DFT results

a-In–Ga–Zn–O with cation ratio In:Ga:Zn = 1:3:2, In atom (bonded to 5 O; 2.65 Å from the defect) at interstitial H (charge -1; as a hydroxyl; nearest metals Zn at 2.4 Å, Ga at 2.4 Å, In at 2.7 Å, Zn at 2.8 Å and Zn at 2.8 Å) by HSE06 on r²SCAN geometries (remark: such values missed their lab check, which had only other elements; a learned potential made the glass; metals trap two of the electrons, and in HSE06 such forms are almost never as stable as charge +1) → ¹¹⁵In nuclear quadrupole coupling constant (C_Q) -286 MHz
amorphous indium zinc oxide with an atomic In:Zn ratio of 2:1, In atom (bonded to 5 O; to 6 O without the defect; 2.51 Å from the defect) at an O vacancy (charge +2; the missing O was bonded to 4 In and 1 Zn; nearest metals Zn at 2.3 Å, In at 2.4 Å, In at 2.4 Å, In at 2.5 Å and In at 2.8 Å) by HSE06 on r²SCAN geometries (remark: such values missed their lab check, which had only other elements; a learned potential made the glass; includes a lasting rearrangement of the glass) → ¹¹⁵In nuclear quadrupole coupling constant (C_Q) -314 MHz